Simulation summary

| formula | system | method | remark | ⁷¹Ga quadrupole coupling constant (C_Q) [MHz] | electric-field-gradient (EFG) asymmetry η |
|---|---|---|---|---|---|
| amorphous InGaZnO₄ quenched at 3 K/ps | Ga atom (with a share of the trapped electrons; neighbours O at 1.83, 1.83 and 1.91 Å; nearest metal Zn at 2.57 Å; 1.46 Å from the defect) at an O vacancy (charge 0; the missing O was bonded to 2 In, 1 Ga and 1 Zn; nearest metals Ga at 1.5 Å, Zn at 1.8 Å, In at 2.0 Å, In at 2.5 Å and Zn at 3.3 Å) | LAK on r²SCAN geometries | such values missed their lab check; a learned potential made the glass; the sign means little, as η is near 1 | 13.9 | 0.71 |